DFT results

[r²SCAN] orthorhombic CaScO4B (#62): net magnetic moment = 0.00 μB per atom
[r²SCAN] Sc2CuAl3 (R-3m): product of λ and the phonons' mean square energy in r2SCAN, with any correction for spin-orbit coupling = 205 meV², logarithmic mean energy of the phonons that couple in r2SCAN, with any correction for spin-orbit coupling = 23.1 meV